First-principles data

1. short-circuited Al(111)/wurtzite Al0.67Sc0.33N(0001)/Al(111) capacitor, 8 cation planes thick, ordered alloy with zigzag chains of the rarer cation, fcc Al strained to fit the film, abrupt single-domain model, polarized from bottom to top, with one N vacancy in the layer of cation plane 5 from the bottom, one per 55 Å², neutral cell: r²SCAN+rVV10 (remark: not checked against measurements; an electrode reconstructed) distance from the vacancy to the nearest Sc atom after relaxation 2.10 Å, distance from the vacancy to the nearest N atom after relaxation 2.93 Å, distance from the vacancy to the nearest Al atom after relaxation 1.89 Å